At the rev-vdW-DF2 level, Nb substituting for one Rh atom in the first layer of the Rh(111) surface shows a Δz of Nb from the topmost clean-surface atoms (positive outward) of 0.02 Å, an off-site relaxation distance of niobium of 0.02 Å, a nearest-neighbor Nb–Rh distance of 2.64 Å, a Nb Bader charge of 1.29 e and a maximum host-atom displacement Δr_max of 0.03 Å.